First-principles data

According to HSE, Cu on Al's site in rhombohedral LaAlO3 (R-3c) (in its lowest form at each charge) (remark: rough, as the host's stress is far from linear; the supercell may bias an open shell's anisotropy; not checked against measurements) has a lowest eigenvalue of the elastic dipole tensor in charge state 0 (positive for lattice expansion) of 3.4 eV, an intermediate eigenvalue of the elastic dipole tensor in charge state 0 (positive for lattice expansion) of 5.0 eV and an elastic dipole tensor, max. principal value (q = 0, > 0 for expansion) of 5.0 eV.

At the GGA-PBEsol level, Hf_Mo at a ⟨100⟩-type edge dislocation in Mo (Im3̄m, no. 229) (Burgers vector b = ⟨100⟩, ξ = ⟨011⟩, glide on (011), linear defect density of 1 per 8.9 Å) (remark: the same calculation in r2SCAN missed its lab check in other metals) shows a segregation energy to the dislocation, sign chosen so that positive means attraction of 0.92 eV.

According to ωB97X-D3(BJ), the transition state of the gas-phase reaction Hf(CH3O)(MeCp)2(CH3) + Si(OH)(NH2)3 → Hf(OSi(NH2)3)(MeCp)2(CH3) + CH3OH (singlet path; second reactant: a molecular model of a silanol on nitride; surface modeled: silicon nitride) has an imag. freq. (abs. value) of 575 cm⁻¹ and a Hirshfeld group charge Q of the atoms originating from the first reactant of 0.06 e.

At the ωB97X-D3(BJ) level, gaseous TaFCl (name: chlorofluorotantalum) (remark: a ground state's spin is unsure) shows a zero-point vibrational energy (ZPVE) of 0.066 eV.

According to GGA-PBEsol, half-Heusler MgNiSb has an a-axis length of 6.010 Å. Measurements on MgNiSb (F-43m) find a = 6.048 Å (cubic fluorite-like).

At the r2SCAN+rVV10 level, tetrakis(ethylmethylamido)hafnium adsorbed on a full inhibitor layer of (dimethylamino)trimethylsilane (bound by SiMe3(NMe2) → SiC5H14N* + ½ H2; 1.9 per nm²), less one molecule per cell, on bare (0001) face of ruthenium (surface cell area 1.57 nm²) (remark: the inhibitors move aside, over an unknown barrier) shows a shortest adsorbate–surface Hf–Ru distance (Hf of the adsorbate, Ru of the surface) of 2.83 Å, a height of the precursor Hf atom above the topmost heavy atom of the undisturbed layer of -2.1 Å and a net molecular charge in the adsorbed state (Bader partitioning) of 0.00 e.

At the r2SCAN + transition-state theory with r2SCAN vibrations level, HfAl (Cmcm) (0.2 at.% excess Al) (remark: this method missed its lab check on diffusion in compounds; a lower path may exist) shows a diffusion activation energy Q of Hf along [010] for net transport, not tracer diffusion, at 300 °C of 4.27 eV, a log10 D_Hf (cm²/s) at 100 °C, ∥ b, net transport, not tracer of -60.8, a log10 D_Hf (cm²/s) at 300 °C, ∥ b, net transport, not tracer of -40.7, a log10 D_Hf (cm²/s) at 400 °C, ∥ b, net transport, not tracer of -35.1, a D_0,b(Hf), net-transport diffusion coefficient, not tracer of 0.0007 cm²/s and a ΔV* for Hf diffusion ∥ b (net transport, not tracer) of 0.92 atomic volumes.

At the ωB97M-V/SMD//B3LYP-D4 level, the third transition state in the aqueous cleavage of the Si-O bond of SiF3-OH by OH⁻ (3 further explicit waters, etchant at 1 mol/L, associative path; at this point: 2 H transfers) shows a Wiberg bond order between the central Si and the leaving O of 0.47, an IAO-derived charge of the silicon center of 1.93 e and an intrinsic atomic orbital (IAO) charge of the departing oxygen of -0.80 e.

At the r2SCAN+rVV10 level, a Pbcn Hf₀.₅Zr₀.₅O₂ (101) slab in vacuum (5 cation layers) (indexed with a = 4.9 Å, b = 5.7 Å, c = 5.2 Å, alternating Hf/Zr layers, no adsorbates) (remark: not checked against measurements; it may have no barrier to the lower form; only metastable) shows an average nearest-neighbour bond length in cation plane 1 starting from the higher-vacuum-level face of 2.089 Å, an average nearest-neighbour bond length in cation plane 2 starting from the higher-vacuum-level face of 2.111 Å, an average nearest-neighbour bond length in cation plane 3 starting from the higher-vacuum-level face of 2.076 Å, an average nearest-neighbour bond length in cation plane 4 starting from the higher-vacuum-level face of 2.102 Å and an average nearest-neighbour bond length in cation plane 5 starting from the higher-vacuum-level face of 2.047 Å.

At the ωB97M-V//ωB97X-D3(BJ) level, the gas-phase dissociation SnMe3(tBu)⁺ → SnMe3 + tBu⁺ (remark: not checked against measurements) shows a dissociation energy at 0 K of 1.63 eV.

At the HSE06 (partly with r2SCAN force constants) + T-matrix and Boltzmann transport level, Oᵢ in alpha-GaN (charge state 0, defect concentration 1×10²⁰ cm⁻³, orientational average) (remark: the same calculation in r2SCAN missed its lab check) shows a lattice thermal conductivity at 300 K with a boundary scattering length of 20 nm of 17.1 W/(m·K), a lattice thermal conductivity at 300 K with a boundary scattering length of 100 nm of 36.7 W/(m·K) and a lattice thermal conductivity at 300 K with a boundary scattering length of 1000 nm of 59.8 W/(m·K).

According to HSE06 on r2SCAN geometries, N-doped 3C-SiC (F-43m) with 3.12% of the C sites substituted (1.5×10²¹ cm⁻³) (periodic dopants in the neutral charge state, lattice vectors of the r2SCAN-relaxed undoped host, spin-orbit effects omitted) (remark: not checked against measurements) has an E_F relative to the CB edge (undoped host, rigid bands, equal number of added electrons) of 0.658 eV and a rigid-band density of states at the Fermi level of the undoped host at the same electron concentration of 3.9e+21 per eV per cm³.

According to PBE0-D3(BJ)/SMD//B3LYP-D4, the Sn-O bond-breaking step in the wet etch of Sn(OH)₃-OSi(OH)₃ (cluster model of Sn silicate) by aqueous H₂O₂ (O-O bond retained) (explicit solvation by 3 further H2O, 1 mol dm⁻³ etchant, mechanism in which the metal first coordinates the new ligand) (remark: this method missed its lab check; the metal has fewer neighbors than in many solids, so may react far more easily than its film; the metal may hold too few waters; ωB97M-V's barriers on metals are below measured ones; forms with a further bridge, which can be much lower, were left out) has a ΔG‡ at 25 °C (maximum rise in G from the reactants or any prior minimum) of 47.5 kJ/mol and a log₁₀(k_TST/s⁻¹) per bond (25 °C, [etchant] = 1 M) of 4.5.

At the ωB97M-V/SMD//B3LYP-D4 with no outer waters level, [La(C₅H₇O₂)(H₂O)₇]2+ (solvent: water) (tricapped trigonal prismatic, singlet, ligand bound by 2 carbonyl O; ligand, in any protonation state: acetylacetonate) shows a La charge in Knizia's intrinsic atomic orbital scheme of 1.67 e, an intrinsic atomic orbital charge on the acetylacetonate ligand of -0.55 e, an average intrinsic atomic orbital (IAO) charge per coordinated water molecule of 0.13 e and a charge of the most positive hydrogen atom in the intrinsic atomic orbital basis of 0.424 e.

At the ωB97M-V//ωB97X-D3(BJ) level, the gas-phase dissociation GeCl(OH)3⁺ → Ge(OH)3⁺ + Cl (remark: not checked against measurements) shows a dissociation energy at 0 K of 0.77 eV.

At the B3LYP-D4/C-PCM level, TS1 for cleavage of the Si–N bond of SiF₃–N(SiH₃)₂ (silicon nitride cluster model) by aqueous HCl (3 further explicit waters, etchant at 1 mol/L, its parts already together, associative path; at this point: Si-O forms) shows a Si–N(leaving group) distance of 1.697 Å, an unsigned wavenumber of the imaginary mode of 87 cm⁻¹, a Si-O distance (forming bond) of 2.199 Å and an attack angle relative to the bond to the leaving group of 90 degrees.

At the optB88-vdW//rev-vdW-DF2 level, tmeda adsorbed on Al/Co-terminated CoAl(110) (tmeda: tetramethylethylenediamine) (remark: the same calculation in rev-vdW-DF2 missed its lab check) shows an adsorbate binding energy (negative = attractive) of -1.49 eV and a formation energy taking CH₄(g), NH₃(g) and H₂(g) as reference states of 4.22 eV.

According to HSE06-D3(BJ)//r2SCAN+rVV10 with a ωB97M-V cluster correction, the etch step (*Si)SiF3 + HF(g) + H2O(g) → *SiH + H2O(g) + SiF4(g) (HF breaking the last Si-Si back bond, with H2O as the proton's relay; once the site has reacted with 2 HF) on H-terminated Si(111) with one H per top-layer Si atom (1.15 nm² supercell) (remark: not checked against measurements) has a co-adsorption energy of both molecules before reaction (negative if bound) of -0.71 eV and a reaction energy with products still adsorbed, relative to the separated reactants of -1.53 eV.

At the BEEF-vdW + harmonic transition-state theory on rescaled rev-vdW-DF2 geometries and vibrations level, O in-diffusion at θ-CuAl₂(001) (Al termination) (most weakly bound O adatom at a coverage of 9.6 atoms/nm² (7 per cell), the rest remaining adsorbed, from its most stable surface site to its most stable subsurface site within 2.15 Å of the surface) (remark: not checked against measurements; the layer reconstructs the surface, and other reconstructions may be lower; a whole plane shifted sideways, so it may depend on the slab's size) shows a log10 of the rate coefficient in 1/s at 200 °C of 5.8, a log10 of the rate coefficient in 1/s at 300 °C of 7.1 and a log10 of the rate coefficient in 1/s at 400 °C of 8.0.

According to r²SCAN, an O atom (bonded to 2 In and 1 Zn; 2.77 Å from the defect) at an O vacancy holding one H (charge -1; as H on metal; the missing O was bonded to 3 In and 1 Zn; nearest metals In at 1.8 Å, In at 2.0 Å, Zn at 2.1 Å, In at 3.2 Å and In at 3.4 Å) in amorphous In-Zn oxide (In:Zn = 2:1) (remark: not checked against measurements; a learned potential made the glass; it may ionize in a larger cell; metals trap two of the electrons, and in HSE06 such forms are almost never as stable as charge +1; includes a lasting rearrangement of the glass; without the cell's charged background, about 0.2 eV higher per unit of positive charge; with the core hole its sign may differ) has an O 1s binding energy shift in the initial-state approximation, relative to the O mean in the pristine film of 0.15 eV and an initial-state contribution to the O 1s binding energy shift, referenced to the same atom with no defect present of 0.08 eV.

According to ωB97X-D3(BJ), the transition state of the gas-phase oxidative addition Pt(CH3)2 + SiH2Cl2 → Pt(SiH2Cl)(CH3)2Cl (singlet path, step 2 of 2) has a Si-Cl bond length (bond that breaks during the reaction) of 2.46 Å, a bond order (Mayer) of the Si–Cl bond broken on going from reactants to products of 0.57, a Pt–Si distance (bond formed in the reaction) of 2.30 Å, a Pt-Si Mayer bond order (bond formed by the reaction) of 0.82, a Pt–Cl distance (bond formed in the reaction) of 2.40 Å and a Pt-Cl Mayer bond order (bond formed by the reaction) of 0.47.

According to HSE06 on r2SCAN geometries, an In atom (bonded to 5 O and 1 H; to 6 O without the defect; 1.98 Å from the defect) at an O vacancy holding one H (charge +1; as H on metal; the missing O was bonded to 1 In and 3 Ga; nearest metals Ga at 2.0 Å, In at 2.3 Å, Ga at 2.4 Å, Ga at 2.9 Å and In at 3.6 Å) in amorphous InGaO_x (In/Ga = 1/5) (remark: such values missed their lab check, which had only other elements; a learned potential made the glass) has a quadrupole coupling constant C_Q of ¹¹⁵In of 144 MHz.

According to ωB97M-V/SMD//B3LYP-D4 with 12 explicit outer waters, the aqueous equilibrium [MgCl(H2O)5]⁺ ⇌ [MgCl(OH)(H2O)4] + H⁺ (remark: this method missed its lab check; the method's mean absolute error on like measurements is 1.6 log units) has a −log₁₀ K_a (T = 25 °C) of 11.0 and a standard reaction Gibbs energy at 25 °C of 63.1 kJ/mol.

At the PBEsol (partly with r2SCAN force constants) + T-matrix and Boltzmann transport level, Ir_Si in 3C-SiC (charge state +1, free-carrier scattering neglected, defect concentration 1 × 10²⁰ cm⁻³) (remark: the same calculation in r2SCAN missed its lab check on dopants that give free carriers; the defect's scattering is probably a little low; from a small supercell, whose images affect the defect strongly) shows an average inverse phonon lifetime due to defects at 2 THz of 6.3 ns⁻¹, an average inverse phonon lifetime due to defects at 3 THz of 430 ns⁻¹, an average inverse phonon lifetime due to defects at 4 THz of 200 ns⁻¹, an average inverse phonon lifetime due to defects at 6 THz of 55 ns⁻¹, an average inverse phonon lifetime due to defects at 8 THz of 78 ns⁻¹ and an average inverse phonon lifetime due to defects at 12 THz of 90 ns⁻¹.

According to r2SCAN + a Boltzmann size-effect model, intermetallic Al₈Mo₃ (C2/m, no. 12) (monocrystalline with (100) top facet, current flow in the plane of that facet and normal to [010], zero surface specularity) (remark: not checked against measurements; its bulk resistivity comes from a calculation that missed its lab check; it has a gap in HSE06, so may be no metal) has a square-wire resistivity at 295 K and 5 nm linewidth of 1030 μΩ-cm, a square-wire resistivity at 295 K and 10 nm linewidth of 629 μΩ-cm and a square-wire resistivity at 295 K and 20 nm linewidth of 418 μΩ-cm.

At the rev-vdW-DF2 level, AlH on Cu(111) shows a d_min(Al–Cu), adsorbate Al to surface Cu of 2.42 Å and an aluminum–hydrogen bond length in the adsorbate of 1.59 Å.

According to rev-vdW-DF2, the reaction Ir(cyclo[CH2CHCHCHCHCH])(MeCp)* → Ir(MeCp)* + cyclo[CH2CHCHCHCHCH]* on Ir(211) (remark: this method missed its lab check; a pose with a barely broken bond is lower; an earlier saddle may be higher; the top lies below the separated reactants or products) has an E_TS − E_IS, with the adsorbed reactant as initial state of -0.04 eV.

At the PBE0-D3(BJ)//ωB97X-D3(BJ) level, the gas-phase protolysis TaBr5 + HCl → TaBr4Cl + HBr (remark: the same calculation in ωB97M-V missed its lab check on activation energies) shows an enthalpy barrier at 298 K with respect to the free reactants on the singlet potential energy surface of 5.2 kJ/mol.

According to HSE06-D3(BJ)//r2SCAN+rVV10, the reaction Be (adatom) + Al (top layer) → Be (top layer) + Al (adatom) (an adatom's exchange into the top layer) on bare AlN(101̄0) surface (1.23 nm² supercell) (remark: not checked against measurements) has a reaction energy of -0.55 eV.

According to r²SCAN, an extra Sr atom in OSG (SiCOH) in which one quarter of the bridges are CH₂ (total cell charge 0, mean over cells of the lowest-energy site) (remark: the glass is a bond-switching model) has a Bader charge on the Sr atom of 1.63 e and a net spin magnetization of 0 Bohr magnetons.

At the r²SCAN level, a Zn atom (bonded to 4 O; 3.84 Å from the defect) at an O vacancy (charge +2; the missing O was bonded to 1 In and 3 Zn; nearest metals In at 2.0 Å, Zn at 2.4 Å, Zn at 2.4 Å, Zn at 2.5 Å and Zn at 3.1 Å) in a-In–Ga–Zn–O with cation ratio In:Ga:Zn = 1:1:4 (remark: not checked against measurements; a learned potential made the glass; without the cell's charged background, about 0.2 eV higher per unit of positive charge; with the core hole its sign may differ) shows a Zn 1s binding energy shift in the initial-state approximation, relative to the Zn mean in the pristine film of 0.17 eV and an initial-state contribution to the Zn 1s binding energy shift, referenced to the same atom with no defect present of 0.35 eV.

At the LAK ΔSCF on r2SCAN geometries level, a Ga atom (neighbours O at 1.78, 1.80 and 1.85 Å; H at 1.78 Å; nearest metal Zn at 3.04 Å; 1.78 Å from the defect) at an O vacancy holding one H (charge -1; as H on metal; the missing O was bonded to 1 Ga and 3 Zn; nearest metals Ga at 1.8 Å, Zn at 1.9 Å, Zn at 2.2 Å, Zn at 2.6 Å and Zn at 3.3 Å) in a-In–Ga–Zn–O with cation ratio In:Ga:Zn = 1:3:6 (remark: not checked against measurements; a learned potential made the glass; metals trap two of the electrons, and in HSE06 such forms are almost never as stable as charge +1; without the cell's charged background, about 0.2 eV higher per unit of positive charge) shows a Ga 2p XPS binding energy shift vs. the mean over Ga atoms in the defect-free film of 0.50 eV.